Computed values

* amorphous InGaZnO₄ quenched at 3 K/ps, O atom (bonded to 3 Ga; 3.05 Å from the defect) at an O vacancy (charge 0; the missing O was bonded to 2 In, 1 Ga and 1 Zn; nearest metals Zn at 1.5 Å, In at 1.9 Å, Ga at 2.1 Å, In at 3.0 Å and Ga at 3.6 Å): HSE06 on r2SCAN geometries (remark: such values missed their lab check; a learned potential made the glass; includes a lasting rearrangement of the glass) quadrupole coupling C_Q of ¹⁷O 5.04 MHz
* amorphous SiO2 with 4.1 OH per nm², reaction C4H11O3Si* + H* → Si(nBu)(OH)3 at a full inhibitor layer of butyltrihydroxysilane (bound by Si(nBu)(OH)3 + H* → SiC4H11O2* + H2O; 2.8 per nm²), 1.45 nm² cell: transition-state theory on rev-vdW-DF2//r2SCAN+rVV10 (remark: r2SCAN+rVV10 missed its lab check on layers' densities and losses; one patch of a glass that a learned potential made; the slab has a lower form) Arrhenius activation energy of desorption of the gaseous product (250 °C) 1.24 eV, log10 of the rate constant of desorption of the gaseous product in s⁻¹ (250 °C) 7.4
* gas-phase reaction TaCl5(NMe3) → TaCl5 + NMe3: a collision-limit estimate on CCSD(T)//PBE0-D3(BJ) (remark: not checked against measurements) log10 of an upper bound on the high-pressure rate constant in s⁻¹ (200 °C) 6.4, log10 of an upper bound on the high-pressure rate constant in s⁻¹ (300 °C) 8.5, log10 of an upper bound on the high-pressure rate constant in s⁻¹ (400 °C) 9.9
* Rh(CH₃)F₅* → RhF₅* + CH₃* on Al/Rh-terminated RhAl(110): RPBE//rev-vdW-DF2 (remark: the barrier may be far too high, as the path may not begin at the reactant's lowest pose; only an estimate, as no saddle converged) activation barrier from the adsorbed reactant 1.15 eV
* gas-phase dissociation RhCp(NH3)⁺ → RhCp⁺ + NH3: ωB97M-V//ωB97X-D3(BJ) (remark: not checked against measurements) dissociation energy at 0 K 1.86 eV
* P2 adspecies on the Si termination of tetragonal WSi₂(112): optB88-vdW//rev-vdW-DF2 (remark: the same calculation in rev-vdW-DF2 missed its lab check; the surface itself rearranges) formation energy (against PH3(g) and H2(g)) -1.88 eV
* gas-phase reaction Ta(NtBu)(OtBu)3 → Ta(NtBu)(OH)(OtBu)2 + Me2C=CH2: transition-state theory on ωB97M(2)//PBE0-D3(BJ) (remark: not checked against measurements) log10 of the high-pressure rate constant in s⁻¹ (200 °C) -12.4, log10 of the high-pressure rate constant in s⁻¹ (300 °C) -7.6, log10 of the high-pressure rate constant in s⁻¹ (400 °C) -4.3
* van der Waals heterostructure of monolayer HfS₂ on polar monolayer Ga₂S₃ (α-In₂Se₃ structure), cells: 1×1 on 1×1, strained to fit: polar layer, polar-layer dipole: away from HfS₂, contact side: sixfold (CN = 6): HSE06 on r2SCAN+rVV10 geometries (remark: not checked against measurements) valence band edge of HfS2 relative to the vacuum below the polar layer -5.419 eV, conduction band offset (HfS2's edge minus the polar layer's) -0.147 eV, conduction band edge of HfS2 relative to the vacuum below the polar layer -3.373 eV
* Ge(100) (2×1) reconstructed surface with every dimer atom capped by one H, reaction Ge-H* + BuSH → Ge-SBu* + H2 (BuSH = butanethiol), 1.28 nm² supercell: rev-vdW-DF2//r2SCAN+rVV10 (remark: not checked against measurements) reaction energy (from the separated reactants to the adsorbed products) -0.77 eV, reaction energy (from the separated reactants to the separated products) -0.72 eV, desorption energy of the gaseous product 0.05 eV
* SiBr2N(CH3)2 adsorbed on Si-terminated ZrSi2(021) (axes c < a < b): rev-vdW-DF2 (remark: this method missed its lab check) formation energy (against CH4(g), NH3(g), SiH4(g), HBr(g) and H2(g)) -1.52 eV
* exchange reaction BBr₃(g) + AlH(CH₃)₂(g) → BHBr₂(g) + Al(CH₃)₂Br(g): collision theory for hard spheres 5 Å across (remark: not checked against measurements; no saddle was found, and the real rate may be far lower) log10 of an upper bound on the rate constant in cm³ molecule⁻¹ s⁻¹ (100 °C, high-pressure limit) -9.5, log10 of an upper bound on the rate constant in cm³ molecule⁻¹ s⁻¹ (200 °C, high-pressure limit) -9.4, log10 of an upper bound on the rate constant in cm³ molecule⁻¹ s⁻¹ (300 °C, high-pressure limit) -9.4, log10 of an upper bound on the rate constant in cm³ molecule⁻¹ s⁻¹ (400 °C, high-pressure limit) -9.4
* perovskite SrTiO₃ with 2 substitutional In_Ti and 1 V_O in 8 formula units, lowest-energy config. found, stress = 0, SG P1, pseudocubic a ≤ b ≤ c: GGA-PBEsol (remark: the same calculation in r2SCAN+rVV10 missed its lab check; the cell is polar, so this may be a frozen ferroelectric's response; omits the quantum motion that keeps real SrTiO3 non-polar) soft-mode frequency along a 76 cm-1, soft-mode frequency along b 40 cm-1, soft-mode frequency along c 40 cm-1, soft-mode share of the ionic permittivity along a 0.19, soft-mode share of the ionic permittivity along b 0.25, soft-mode share of the ionic permittivity along c 0.16
* TaN in No. 187, WC-type, uniaxial strain perpendicular to (101̄0), lateral lattice parameters fixed: r²SCAN distance between the Ta-N neighbours that the load stretches most (at 0% tensile strain) 2.226 Å, distance between the Ta-N neighbours that the load stretches most (at 1.2% tensile strain) 2.241 Å, distance between the Ta-N neighbours that the load stretches most (at 3% tensile strain) 2.263 Å, distance between the Ta-N neighbours that the load stretches most (at 6% tensile strain) 2.306 Å, distance between the Ta-N neighbours that the load stretches most (at 9% tensile strain) 2.355 Å, distance between the Ta-N neighbours that the load stretches most (at 12% tensile strain) 2.412 Å
* mono-Cl-terminated Si(100)-(2×1) (one Cl bonded to each dimer atom), etch step (*Si)SiCl3 → *SiCl + SiCl2(g) (SiCl2 leaving; once the site has reacted with 2 Cl2; Ge in place of one of the site's Si neighbours), 1.18 nm² surface cell: transition-state theory on ωB97M-V//r2SCAN+rVV10 (remark: r2SCAN+rVV10 missed its lab check on barriers; includes the strain of a crowded layer) log10 of the rate constant of crossing the barrier in s⁻¹ (25 °C) -3.0, log10 of the rate constant of crossing the barrier in s⁻¹ (250 °C) 3.9, log10 of the rate constant of crossing the barrier in s⁻¹ (600 °C) 7.6
* gaseous NbI4: ωB97M-V//ωB97X-D3(BJ) ground-state spin multiplicity 2
* Zr in No. 194, vacancy-mediated migration of silver, on the Zr sublattice, in a pair with one Zr vacancy: optB86b-vdW on r2SCAN geometries (remark: the same calculation in r2SCAN missed its lab check on differences between solutes) activation energy of diffusion with equilibrium vacancies 2.90 eV, activation energy of diffusion at a fixed vacancy concentration 0.73 eV
* RuH(PF3)4 adsorbed on Ru(0001): r2SCAN+rVV10//rev-vdW-DF2 (remark: the same calculation in rev-vdW-DF2 missed its lab check; a bond is so stretched that an adsorbate may be little more than its pieces; some starts fell apart, so it may be short-lived) formation energy (against Ru(s), HF(g), PH3(g) and H2(g)) -11.50 eV
* polar o-phase (Pca21) Hf₀.₅Zr₀.₅O₂(001) with RhAl(110) top and bottom contacts shorted together, 8 cation planes thick, ordered alloy, CsCl-type RhAl strained to fit the film, abrupt single-domain model, polarization counted from cubic fluorite, at the interface that the polarization points toward: r2SCAN+rVV10 (remark: not checked against measurements) areal density of contacts from the film's O to the electrode's Al 3.8 per nm², shortest length of contacts from the film's O to the electrode's Al 1.83 Å, mean length of contacts from the film's O to the electrode's Al 1.91 Å, areal density of contacts from the film's O to the electrode's Rh 2.5 per nm², shortest length of contacts from the film's O to the electrode's Rh 2.16 Å, mean length of contacts from the film's O to the electrode's Rh 2.20 Å
* monoclinic ZrO₂, carbon interstitial defect, charge +3, spin 1/2, about C1 symmetry, nucleus: O with 1 C at 1.35 Å and 3 Zr at 2.21 to 2.35 Å, 1.35 Å from the atom with the most spin: PBEsol on HSE06 geometries (remark: this charge is never the stable one) isotropic ¹⁷O hyperfine coupling a -29.0 MHz, axial ¹⁷O hyperfine coupling b (A∥ = a + 2b) -16.9 MHz, quadrupole coupling eQVzz/h of ¹⁷O -7.02 MHz, net spin on the atom (in its Voronoi cell) 0.099 electrons
* a free-standing (111) film of 4 cation layers cut from polar orthorhombic (Pca21) Hf0.5Zr0.5O2, polar axis c, Hf and Zr in alternate planes, with 1 × (OH⁻ added on the positive face and H⁺ added on the negative face) per 45 Å² cell: r2SCAN+rVV10 (remark: not checked against measurements) surface energy (mean of both faces, relative to the crystal and free H2O at 0 K) 1.2 J/m², energy relative to the bulk monoclinic (P21/c) phase and free H2O at 0 K 471.5 meV per cation, energy of the crystal that it was cut from relative to the bulk monoclinic (P21/c) phase 38.7 meV per cation, energy change from the bare film (per pair of charges put on the faces, taking up H2O, negative if favorable) -2.310 eV
* gaseous SnH3(SiMe3), name: trihydrido(trimethylsilyl)tin: PBE0-D3(BJ)//ωB97X-D3(BJ) (remark: not checked against measurements) vertical ionization energy 8.98 eV, adiabatic ionization energy 8.07 eV
* clean (110) facet of Mo, reaction Hf(OiPr)4 → C12H27HfO4* + H* (by C-H scission; Hf(OiPr)4 = tetraisopropoxohafnium), 1.54 nm² supercell: rev-vdW-DF2//r2SCAN+rVV10 (remark: not checked against measurements) reaction energy (from the separated reactants to the adsorbed products) -3.76 eV
* gaseous MnBr(CO)⁺, sextet, cation of: bromo(carbonyl)manganese: ωB97X-D3(BJ) Mn-Br distance 2.244 Å, Mn-C distance 2.252 Å, Br-Mn-C angle 179 degrees
* surface step Mo(OH)* + H* → Mo* + H₂O* over Si-terminated Mo₅Si₃(110): RPBE//rev-vdW-DF2 (remark: this method puts whole depositions too far uphill) reaction energy (each species adsorbed separately) 1.81 eV